| Crystal | Space group | Case | Method | Theoretical min. direct gap [eV] | experimental value |
|---|---|---|---|---|---|
| TiSiO4 | C2 | +3% uniaxial strain along [001] | HSEsol | 5.273 | - |
| 19H-SiC | P3m1, #156 | +1.5% uniaxial deformation along [0001] | DFT (LDA) | 3.111 | unstrained SiC (cubic, F-43m): smallest direct gap = 6.0 eV (300 K) |